an O vacancy near the interface of Al2O3 on Al0.25Ga0.75N(0001), 3.1 Å into the amorphous Al2O3 from interface 1, the Ga face, (0001), of Al0.25Ga0.75N against Al2O3, at a site bonded to 3 Al, Fermi level at the VBM of Al0.25Ga0.75N, against O2 molecules by r²SCAN (remark: one site in one model; not checked against measurements) → formation energy (charge +1) 4.60 eV, formation energy (charge 0) 6.73 eV
cubic PtAl2 intermetallic in Fm-3m, Cr dissolved, rich limits set by the pure elements or spontaneous vacancies, ignoring other compounds by optB86b-vdW on r2SCAN geometries (remark: the same calculation in r2SCAN missed its lab check) → equilibrium activation energy of diffusion by Al vacancies, from its most stable site (Pt-rich) 1.93 eV, equilibrium activation energy of diffusion by Al vacancies, from its most stable site (Al-rich) 3.67 eV
diamond cubic Si in Fd-3m, (Au_Si + Ga_Si) complex, net spin 2 μB at charge 0 and 1 μB at charge -1 by r²SCAN (remark: the spin is unsure; such barriers missed their lab check, and real ones can be far lower) → Marcus capture barrier (electron capture at charge 0) 0.07 eV, Marcus capture barrier (hole capture at charge -1) 0.35 eV
extra O atom at an interstitial site near the amorphous La2O3/amorphous SiO2 interface, 2.7 Å into the amorphous La2O3 from interface 1, bonded to 2 La + 1 O at charge 0, bonded to 3 La + 1 Si at charge -2 by HSE (remark: one site in one model; shallow levels aren't counted; includes a wider rearrangement of the stack; the defect moves or rebonds away from this site) → stable charge with the Fermi level at the VBM of amorphous La2O3 0.00 e, stable charge with the Fermi level at the CBM of amorphous La2O3 -2 e
amorphous In-Ga-Zn oxide (In:Ga:Zn = 1:3:2), O atom (bonded to 1 In, 1 Ga and 1 Zn; 2.55 Å from the defect) at interstitial H (charge -1; as a hydroxyl; nearest metals Zn at 2.4 Å, Zn at 2.4 Å, Zn at 2.4 Å, Ga at 2.6 Å and In at 2.7 Å) by LAK on r2SCAN geometries (remark: such values missed their lab check; a learned potential made the glass; metals trap two of the electrons, and in HSE06 such forms are almost never as stable as charge +1; includes a lasting rearrangement of the glass) → quadrupole coupling C_Q of ¹⁷O 4.94 MHz
magnesium- and hafnium-codoped wurtzite AlN, with 16.7% and 16.7% of cation sites occupied, respectively, (0001) film at +1% biaxial strain, one quasi-random Al32Mg8Hf8N48 cell, uniform polarization reversal through the layered hexagonal structure by r2SCAN+rVV10 → volume per cation site (at the transition state) 20.64 Å³, c/a ratio (at the transition state) 1.365, computed band gap (at the transition state) 1.23 eV
α-cristobalite SiO2(101) with a single-silanol density of 4.9 nm⁻², those unreacted O-H bonds that were held in place (1 per cell) around the step O-MoOCl3* + H2O → O-MoOCl2(OH)* + HCl (earlier: MoOCl4 binds at O-H and loses Cl as HCl), 1.6 nm² cell by finite-field PBEsol (remark: not checked against measurements; each bond is taken as a local mode) → summed infrared intensity of their stretches (before the step, field normal to the surface) 2 km/mol
Ru(0001)/Hf0.5Zr0.5O2(100)/Ru(0001) heterostructure in short circuit with Hf0.5Zr0.5O2 in the P42/nmc phase, 8 cation planes thick, ordered alloy, clamped to the polar phase's lattice, pseudocubic indices, fourfold axis in the plane along the polar phase's long axis, hcp Ru strained to fit the film, abrupt single-domain model by PBEsol with a finer k-mesh on r2SCAN+rVV10 geometries (remark: not checked against measurements; the electrode is strained by up to 5.9%) → energy relative to the same capacitor with a polar film 76 meV per formula unit